First-principles data

GGA-PBE run on Li₃Mg₂Zr₂B₂ (P-6m2) finished: density = 2.74 g/cm³, energy above competing phases = 34 meV/atom, cohesive energy = 3.97 eV/atom, states at Fermi level = 0.40 per eV per atom
r2SCAN+U run on brownmillerite Sr₂Co₂O₅ (Pnma) finished: energy of formation = -2.11 eV per atom
r2SCAN+D4 run on dry ice (CO₂) finished: calculated least direct gap = 7.56 eV
r²SCAN run on infinite-layer CaCuO₂ finished: density = 4.84 g/cm³, energy above competing phases = 7 meV/atom, cohesive energy = 4.92 eV/atom
HSE06 run on NaLiSb₂O₆ (P-31m) finished: calculated band gap = 4.84 eV
HSE06 run on VTcF₆ (R-3) finished: net moment = 0.00 μB per atom
r²SCAN run on Y₂Pt₃Si (P-1), no spin finished: volume = 19.2 Å³ per atom
r²SCAN run on KCoPt₃O₈ (R-3m) finished: energy of formation = -0.94 eV per atom
r2SCAN+U run on FeAuF6 (I4/m) finished: net moment = 0.38 μB per atom
r2SCAN+rVV10 run on NaInS₂ (I4₁/amd) (remark: the crystal is unstable) finished: energy to give off solid S = 1.48 eV per S atom
HSE06 run on SrB3O5Cl (P-421m) finished: calculated band gap = 6.27 eV
GGA-PBE run on Y₅Bi₃Br₆ (P31m) finished: density = 4.94 g/cm³, energy above competing phases = 91 meV/atom, cohesive energy = 4.03 eV/atom
HSE06 run on NaVF₃ (Fdd2) finished: calculated least direct gap = 3.73 eV
r2SCAN+rVV10 run on TiPN3 (C2/c) finished: net moment = 0.00 μB per atom
r²SCAN run on Gd₃Ni₃IrGa₂ (Imma) finished: energy of formation = -0.54 eV per atom
r²SCAN run on ThTi₂Si₂C (P4/mmm) finished: density = 6.65 g/cm³, energy above competing phases = -18 meV/atom, cohesive energy = 6.23 eV/atom, states at Fermi level = 0.50 per eV per atom
GGA-PBE run on HfGa₃ (I4/mmm) finished: energy of formation = -0.38 eV per atom
r²SCAN run on AgCuZr2F11 (Cmmm) finished: density = 4.10 g/cm³, energy above competing phases = 117 meV/atom, cohesive energy = 4.97 eV/atom
r²SCAN run on EuTa₄C₃N₂ (R-3m) finished: largest atomic moment = 6.54 μB, magnetisation = 0.00 T, size of the spin polarisation at Fermi level = 0.0 %, lead of parallel spins over the best other order = -4 meV per magnetic atom
r²SCAN run on Mn2Cl5 (C2/c) finished: density = 2.89 g/cm³, energy above competing phases = 68 meV/atom, cohesive energy = 3.25 eV/atom
r²SCAN run on Ba2LuIrO6 (Fm-3m) finished: density = 8.62 g/cm³, cohesive energy = 5.89 eV/atom, states at Fermi level = 0.30 per eV per atom
a fit to the RPA's screening (on r2SCAN's bands) run on Ca3N2 (P-3m1) finished: inverse range of the screening = 1.32 Å⁻¹
r²SCAN run on NaLuPb (P63/mmc) finished: bulk modulus = 46 GPa
GGA-PBE run on KBiTi₂O₆ (I4mm) finished: net moment = 0.00 μB per atom